DFT results

rock-salt SrSe (space group Fm-3m), +3% biaxial strain in the (001) plane, other dimensions held
functional: PBEsol
lowest optical phonon at the zone centre (negative if imaginary): 108.7 cm⁻¹
mean electronic relative permittivity: 5.267
long-wavelength refractive index (mean over directions): 2.295
birefringence (extraordinary less ordinary index): 0.011
observed: unstrained SrSe (Fm-3m): refractive index = 2.22 (at 589 nm); unstrained SrSe (rock-salt, Fm-3m): electronic permittivity = 4.8

CuPt-ordered Ga0.5Al0.5As (space group R3m), -1% biaxial strain in the (0001) plane
functional: PBE
lowest optical phonon at the zone centre (negative if imaginary): 66.14 cm⁻¹